Simulation summary

When a two-dimensional (2D) nanosheet of ordered Hf₀.₅Zr₀.₅S₂ (+2% biaxial strain in its plane) is calculated with HSE06@PBE, the calculated smallest valence-to-conduction band gap at the same k-point is 2.340 eV.
When AlTaO₄ [#115] is calculated with optB88-vdW, the calculated smallest valence-to-conduction band gap at the same k-point is 3.078 eV.
We ran PBE on InAlAsSb [Pmm2] (+1% biaxial strain in the (001) plane, other dimensions held) (remark: doubtful: the gap is so narrow that the bands may be crossed or inverted) and found that its calculated smallest valence-to-conduction band gap at the same k-point is 0.032 eV.
When Au₄OS [#215] is calculated with PBE+U, the calculated smallest valence-to-conduction band gap at the same k-point is 0.814 eV.